Calculated properties

## hexagonal AlIrU [No. 189], (10-10) surface, 11.8 Å film
GGA-PBEsol results
density of states within about 0.2 eV of the Fermi level: 1.861 states/eV per atom
spin polarisation near the Fermi level: 56.33 %
largest spin moment on one atom: 1.932 μB

## orthorhombic WV2TiN2 [No. 44], (010) surface, 6.3 Å film
HSE06 hybrid DFT results
calculated band gap: 0.00 eV

## monoclinic CrTa2S5Se [No. 8], 2D slab, 1 layer
PET-OMat-S (machine-learned potential) results
remark: doubtful: it includes the strain energy of another functional's geometry
formation energy: -0.89 eV/atom

## orthorhombic NaC [No. 71], Li_Na, 1 in 16
HSE06 hybrid DFT results
calculated widest gap near the Fermi level: 4.733 eV
calculated gap between filled and empty levels: 4.733 eV

## trigonal Hf3S4Te2 [No. 156], Nb_Hf (site 2 of 3), 1 in 12
r²SCAN+D3(BJ) results
density of states within about 0.4 eV of the Fermi level: 0.267 states/eV per atom

## CrAlF6 [R-3]
r²SCAN+rVV10 results
remark: doubtful
hole mass (harmonic mean over directions): 4.856 m_e

## Rb2CdO2 [Pbcn], (001) surface, 9.4 Å film
r2SCAN meta-GGA results
electron affinity: 1.62 eV

## rhombohedral ZnAu2PtSc4 [No. 166], (11-20) surface, 9.4 Å film
r2SCAN meta-GGA results
work function: 3.69 eV